harmonic transition-state theory on optB88-vdW//rev-vdW-DF2 run on surface reaction CH₂C(O)CHC* + O* ⟶ CHC(O)CHC* + OH* on the Mo(110) slab (remark: the same calculation in rev-vdW-DF2 missed its lab check on barriers) finished: log10 k_fwd (s⁻¹ per site, unit coverages) at 200 °C = -3.8, log10 k_fwd (s⁻¹ per site, unit coverages) at 300 °C = -0.9, log10 k_fwd (s⁻¹ per site, unit coverages) at 400 °C = 1.2, 300 °C reverse rate constant per site at unit coverages, log10(k/s⁻¹) = 9.1
HSE run on α-quartz SiO₂, Os_Si, total spin moment of 2 μB in the +2 charge state and 1 μB in the +1 charge state (remark: the spin is unsure; such values missed their lab check) finished: emission linewidth at 0 K for electron capture by the +2 charge state = 0.59 eV
ωB97M-V//ωB97X-D3(BJ) run on gas-phase ion-pair formation e⁻ + Se(OH)(OMe) → Se(OMe)⁺ + OH⁻ + e⁻ (remark: not checked against measurements) finished: minimum energy thermochemically required for the reaction at 0 K = 9.87 eV
transition-state theory on rev-vdW-DF2//r2SCAN+rVV10 run on (2×1) Si(100) with F on every dimer atom, one each, etch step F2(g) → F (on a further Si) + F (on its neighbour Si and the site's own Ge), with the surface's Si-Ge (the named bond) parted (the first reaction of F2 near the Ge-Si back bond of (*Si)2(*SiF)GeF; Ge in place of the reacting Si atom), A = 1.18 nm² per surface cell (remark: r2SCAN+rVV10 missed its lab check on barriers; another bond may react more easily) finished: common logarithm of the reaction frequency per free site in s⁻¹ at 25 °C, gas supplied at 1 Torr = 4.0, common logarithm of the reaction frequency per free site in s⁻¹ at 250 °C, gas supplied at 1 Torr = 3.7, common logarithm of the reaction frequency per free site in s⁻¹ at 600 °C, gas supplied at 1 Torr = 3.7
r2SCAN on r2SCAN+rVV10 geometries run on HfO₂ (amorphous), one H2O molecule, most favorable site in one cell, center to nearest glass atom 2.1 Å before insertion, shortest contact after insertion 1.33 Å for H–O (remark: not checked against measurements; a learned potential made the glass; for the intact gas, which may also react with the glass) finished: dissolution energy (referenced to the free gas, negative if favorable) = -0.08 eV
r²SCAN run on NiSi (MnP-type), (111) twin boundary, Cl on Si site, solute coverage of one atom per 1.14 nm² (remark: not checked against measurements; the cut leaves faces that lie above the crystal's plain ones) finished: Rice-Wang ΔW_sep per solute, most favorable free-surface site on either side of the fracture (< 0 embrittling) = -3.58 eV, change in work of separation per unit area (solute at its most stable site on either fracture surface) = -0.50 J m⁻², FS segregation energy of the solute from a substitutional site in bulk NiSi, minimum-energy site on either fracture surface (negative = bound) = -4.25 eV
ωB97M(2)//PBE0-D3(BJ) run on the gas-phase reaction SnI3 → SnI2 + I finished: BDE at 298 K = 98.2 kJ mol⁻¹
ωB97M-V/SMD//B3LYP-D4 with no outer waters run on aqueous [MoO2(H2PO4)2(H2O)2], distorted octahedral, singlet, ligand bound by 2 phosphoryl O, protonated at phosphoryl O ×4; ligand, in any protonation state: phosphate finished: net atomic charge of molybdenum from intrinsic atomic orbitals = 1.89 e, average IAO charge per H₂PO₄ ligand = -0.53 e, IAO charge q(O_oxo), mean per ligand = -0.53 e, average IAO charge per water ligand = 0.12 e, IAO charge on the most positive H = 0.448 e
ωB97X-D3(BJ) run on gaseous TeHF⁺, doublet, cation of: fluorohydridotellurium finished: Te Hirshfeld charge = 1.00 e, H Hirshfeld charge = 0.10 e, F Hirshfeld charge = -0.09 e, Hirshfeld spin on Te = 0.90, Hirshfeld spin on H = 0.01, Hirshfeld spin on F = 0.09
HSE run on N occupying the oxygen site in underdense a-InGaZnO₄ (ρ = 4.75 g cm⁻³), in place of an O atom that had three In neighbors at 2.11, 2.14 and 2.26 Å, Fermi level at the bottom of the conduction band, with 1/2 N₂ and 1/2 O₂ as references (remark: a learned potential made the glass; not checked against measurements, and a related check on crystals missed; one site in one model) finished: ΔEf (charge +1) = 5.56 eV, ΔEf (charge -1) = 3.85 eV
harmonic transition-state theory on RPBE//rev-vdW-DF2 run on the reaction CH3NCCH2* → CH3NCCH* + H* on Ru(10-11) finished: lg(k_fwd/s⁻¹) at 200 °C = 9.1, lg(k_fwd/s⁻¹) at 300 °C = 9.9, lg(k_fwd/s⁻¹) at 400 °C = 10.4, 300 °C reverse rate constant per site at unit coverages, log10(k/s⁻¹) = 6.4, log10 of the reaction probability per gas-surface collision at 300 °C = 0.0
r²SCAN run on intact O₂ molecule in the interstitial space of amorphous In–Ga–Zn oxide (In/Ga/Zn = 2/3/1), charge state 0, triplet O₂, neither O atom bonded to a metal (remark: a learned potential made the glass) finished: d_O–O = 1.216 Å, largest harmonic vibrational wavenumber with only the defect atoms free to move = 1485 1/cm, mean Bader charge on those oxygen atoms = -0.09 e